Simulation summary

* pyrite-type MgO<sub>2</sub>, ruthenium atom occupying a magnesium lattice site, site fraction 1/8: GGA-PBEsol net spin magnetization integrated over the cell 2 Bohr magnetons, largest on-site spin moment 0.882 Bohr magnetons
* SrRuTeO<sub>6</sub> in P312: HISS magnetization M 0.2 Bohr magnetons per atom
* AgCuNiSn in Ama2, (100) surface, 8.7 Å thick film: HSE density of states within about 0.2 eV of the Fermi energy 0.305 states/eV per atom
* ZnCd<sub>3</sub>Sn<sub>4</sub>As<sub>6</sub>Sb<sub>2</sub> in P1: PBEsol+D3 (remark: doubtful: it includes the strain energy of another functional's geometry) ΔE<sub>mix</sub> vs. C2 Cd<sub>2</sub>Sn<sub>2</sub>As<sub>3</sub>Sb and C2 Zn<sub>2</sub>Sn<sub>2</sub>As<sub>3</sub>Sb 3.910 meV per atom
* La2Os4GaCu3C2 in I4mm: r²SCAN (remark: doubtful: the cell and its end members may not have kept one structure) ΔE<sub>mix</sub> vs. P4/mmm LaOs<sub>2</sub>Ga<sub>2</sub>C and P4/mmm LaOs<sub>2</sub>Cu<sub>2</sub>C -33.57 meV per atom
* HfNiP in Pnma, (010) surface, 7.3 Å thick film: r²SCAN E<sub>surf</sub> 2.2 J/m^2
* La<sub>6</sub>CSb<sub>2</sub> in Fm-3m, (111) surface, 17.3 Å thick film: r²SCAN average nearest-neighbour interatomic distance 2.749 angstrom, film thickness (nucleus to nucleus) 14.67 angstrom, shortest interatomic distance 2.468 angstrom
* La<sub>3</sub>FeAl<sub>3</sub>Si<sub>2</sub> in P31m: PBEsol+DMFT largest long-lived d-shell local moment in the paramagnetic state 0.881 Bohr magnetons, maximum equal-time d-shell moment 1.978 Bohr magnetons
* ReCl<sub>2</sub>Br<sub>2</sub> in Immm: HISS calculated width of the largest electronic gap close to E<sub>F</sub> 2.799 eV, calculated E<sub>gap</sub> (HOMO-LUMO) 2.799 eV, largest on-site spin moment 1.583 Bohr magnetons
* KMgAgSe<sub>2</sub> in P2/c: r²SCAN heat of formation -1.1 eV/atom
* Ta<sub>6</sub>CrRu in I4/mmm, (100) surface, 4.5 Å thick film: vdW-DF-cx (remark: doubtful: it includes the strain energy of another functional's geometry) E<sub>surf</sub> 3.2 J/m^2
* ZnIn<sub>4</sub>Ga<sub>5</sub> in P1, cadmium atom occupying a gallium lattice site (site 1 of 5), site fraction 1/15: r²SCAN substitutional energy 0.2 eV